Simulation summary

At the r2SCAN level, Pd5Au2O8 (P-1) shows a magnetic moment of 0.0 μB per atom.